Simulation summary

LuScV3O8 in Cm by TM => average DOS within approximately ±0.4 eV of the Fermi level 0.311 states/eV per atom, electron spin polarization in an energy window around EF 95.15 %, largest local magnetic moment (spin contribution) 1.603 μB
titanium nickel silicide (TiNiSi4) in C2/m, point defect Ni_Si[0] (next to 1 Ni, 3 Si and 3 Ti), periodic cell with 36 atoms by HISS => average DOS within approximately ±0.4 eV of the Fermi level 0.248 states/eV per atom